* clean (100) surface of TiN, reaction [C6H4N3]* + Mo(CO)6 → [C6H4N3]Mo(CO)5* + CO at a full inhibitor layer of benzotriazole (bound by benzotriazole → C6H4N3* + ½ H2; 5.0 per nm²), less one molecule per cell,, cell footprint 1.78 nm², gas pressure set to 10 Pa: transition-state theory on r2SCAN+rVV10 (remark: not checked against measurements; from a constrained structure, not a true saddle; with estimated vibrations) log10 A (s⁻¹), reaction from the adsorbed state, 250 °C 10.6, log10 of the forward rate constant from the adsorbed state (s⁻¹) at 250 °C -30.4
* amorphous HfO₂ with 6.7 OH/nm², reaction [C6H6N]* + Hf(OiPr)4 → OiPr* + [C6H6N]Hf(OiPr)3 (Hf(OiPr)4 = tetraisopropoxohafnium) at a full inhibitor layer of aniline (bound by aniline + OH* → C6H6N* + H2O; 4.2 per nm²), less one molecule per cell,, 1.19 nm² supercell: optB88-vdW//r2SCAN+rVV10 (remark: not checked against measurements; in the adsorbed product the ligand only bridges to the surface; one patch of a glass that a learned potential made) final-state energy with products adsorbed, relative to reactants at infinite separation -1.10 eV